Calculated properties

Q: What does HISS give for a defect pair of substitutional O and a monovacancy in diamond (carbon) (total magnetization (μB): 0 for q = +2, 1 for q = +1) (remark: may be a broken-symmetry spin state; such values missed their lab check)?
A: The relaxation energy in charge state +2, from the equilibrium geometry of charge state +1 is 0.13 eV, the Huang–Rhys factor S for relaxation in charge state +2 from the geometry of charge state +1 is 1.5, the effective vibrational quantum ħΩ at charge +2 along the generalized coordinate Q between charge states +2 and +1 is 83 meV, the relaxation energy in charge state +1, from the equilibrium geometry of charge state +2 is 0.14 eV, the Huang–Rhys factor S for relaxation in charge state +1 from the geometry of charge state +2 is 1.6 and the effective vibrational quantum ħΩ at charge +1 along the generalized coordinate Q between charge states +2 and +1 is 87 meV.

Task: estimate the r²SCAN result for β-Ga2O3 (space group C2/m) doped with 1.6×10²¹ cm⁻³ Pb (4.17% substitution on the Ga sublattice) (ordered array of neutral impurities, 6 nearest-neighbor O, pure host's r2SCAN lattice, local symmetry Cs, spin-orbit coupling neglected) (remark: not checked against measurements; another form is close in energy, and other methods may prefer it; its carriers are neither clearly free nor bound).
Answer: doping-induced energy shift of the lowest VBM sublevel, minority spin -0.045 eV, spectral weight of the lowest sublevel of the split VB edge for minority spin 11 %, shift due to doping of the second-lowest minority-spin level arising from the splitting of the valence band maximum (VBM) 0.015 eV and spectral weight of the 2nd-lowest sublevel of the split VB edge for minority spin 76 %

Q: What does HSE06-D3(BJ)//r²SCAN+rVV10 give for the etch step (*N)2(*NH)SiCl + HCl(g) → (*N)(*NH)SiCl2 + *NH (HCl breaking the Si-N back bond (to *N)) on β-phase Si3N4 (0001) surface functionalized with NH2 at 6.0 groups/nm² and NH at 6.0 groups/nm² (supercell cross-section 1.50 nm²) (remark: not checked against measurements)?
A: The E(product) − E(separated reactants) is 1.92 eV and the ΔEr for the best of the sites examined (separated reactants to product) is 0.78 eV.

Q: What does r²SCAN ΔSCF give for a Ga atom (neighbours O at 1.91, 1.94, 1.97, 1.97 and 1.99 Å; nearest metal Zn at 3.00 Å) in a-InGaZnO (In:Ga:Zn = 4:1:1) (quenched structure 5, no defects) (remark: not checked against measurements; a learned potential made the glass)?
A: The ΔEB(Ga 2p) with respect to the pristine-film Ga average is 0.18 eV.

Q: What does r²SCAN ΔSCF on r²SCAN+rVV10 geometries give for a surface O atom (bonded to H and Si, and to Ti of the adsorbate; 3.3 Å below the adsorbate-free surface's top heavy atom) beside intact adsorbed TiF4 on α-cristobalite SiO2(101) slab terminated by 2.4 Me3SiO and 2.4 OH groups per nm² of surface (surface concentration Γ = 0.61 nm⁻²) (remark: its lab check passed, but had no case like this; one of several forms of this termination)?
A: The EB(O 1s) (adsorbate-free surface E_vac = 0, calibrated to one experimental line) is 538.88 eV, the EB(O 1s) − EB(substrate O 1s) is 1.61 eV, the O 1s core-level shift excluding final-state screening, relative to the same line of the substrate is 1.32 eV and the final-state component of the O 1s CLS (referenced to the substrate line) is 0.29 eV.

Task: estimate the HSE06 on r²SCAN geometries result for Se-doped In2O3 (Ia-3, 6.25% of In sites substituted, 1.9×10²¹ cm⁻³) (neutral impurity under periodic boundary conditions, site surrounded by 6 O, site-symmetry group 1, cell held at the undoped r2SCAN lattice, without spin-orbit coupling) (remark: this method missed its lab check; another form is close in energy, and other methods may prefer it).
Answer: calculated electron-induced band gap change in the pristine host (jellium model, equal carrier density) -0.203 eV, shift of the absorption edge to higher energy in the dopant-free host with the same number of extra electrons in jellium 1.597 eV, optical effective mass for the same electron doping modelled by a uniform neutralising background instead of dopants 0.428 m₀ and unscreened free-carrier plasma energy of the undoped crystal with as many electrons and a uniform neutralising background 2.48 eV

Task: estimate the rev-vdW-DF2 result for CH2 on Cp-precovered Rh(111) (1.9 Cp/nm²) (cell cross-section 1.57 nm^2).
Answer: Bader net charge Q_ads -0.31 e, work function shift upon adsorption -0.10 eV and highest harmonic vibrational frequency of the adsorbate 2930 cm-1

Task: estimate the HSE06 on r²SCAN geometries result for an In atom (bonded to 5 O and 1 H; to 6 O without the defect; 2.02 Å from the defect) at an O vacancy holding one H (charge +1; as H on metal; the missing O was bonded to 2 In and 2 Ga; nearest metals Ga at 2.0 Å, In at 2.0 Å, In at 2.2 Å, Ga at 2.5 Å and Ga at 3.7 Å) in a-InGaO (In:Ga = 2:1) (remark: such values missed their lab check, which had only other elements; a learned potential made the glass).
Answer: QCC C_Q for In-115 -121 MHz

Task: estimate the GGA-PBEsol result for in-plane P diffusion at the Ir(111)/TiN(111) coincidence interface (N-terminated TiN) (near-coincidence 16:13 cell, rotated through 13.9°, TiN layer under 0.8% and 0.8% in-plane strain) (remark: the same calculation in r2SCAN missed its lab check; an idealized interface).
Answer: energy difference between substitutional P and the most stable state of P there 0.12 eV, substitutional phosphorus–iridium vacancy pair energy relative to the most stable phosphorus state there 1.01 eV and excess energy of interstitial or interstitialcy P over the most favorable P state there 0.00 eV

Task: estimate the LAK on r²SCAN geometries result for α-Ga2O3 (R-3c) with Ta on 3.12% of the Ga sites (1.3×10²¹ cm⁻³) (periodic array of neutral dopants, at the undoped r2SCAN lattice, site symmetry 1, no spin-orbit coupling) (remark: not checked against measurements; another form is close in energy, and other methods may prefer it).
Answer: EF relative to the CB edge (undoped host, rigid bands, equal number of added electrons) 1.258 eV and DOS(EF) of the pristine host under equivalent rigid-band electron doping 2e+21 per eV per cm³

Q: What does r²SCAN ΔSCF on r²SCAN+rVV10 geometries give for an O atom (in Cl3MoO; bonded to Mo, and to Ir of the surface) of reacted MoOCl4 (split into Cl3MoO (on Ir and O) and Cl (on Ir)) on Ir(111)-(2×2) with 0.25 ML of O in fcc sites (surface concentration Γ = 0.98 nm⁻²) (remark: not checked against measurements; other products may be lower)?
A: The O 1s BE shift (after adding the work function of the surface without adsorbates, reference: O attached to Mo in MoOCl4 vapor) is -3.09 eV, the O 1s BE shift, initial-state part (adsorbate-free surface WF added, reference: O bonded to Mo in gas-phase MoOCl4) is -0.37 eV and the O 1s BE shift due to final-state effects, referenced to O bound to Mo in MoOCl4 vapor (WF of the adsorbate-free surface added to the BE) is -2.72 eV.

Q: What does rev-vdW-DF2//r²SCAN+rVV10 give for a rearranged, initially bare monoclinic ZrO2(001) surface in which 0.9 O atoms per nm² have each been replaced by 2 Br (1.07 nm^2 surface supercell)?
A: The vacuum level shift relative to the unmodified surface, referenced to the electrostatic potential deep in the slab is 0.29 eV.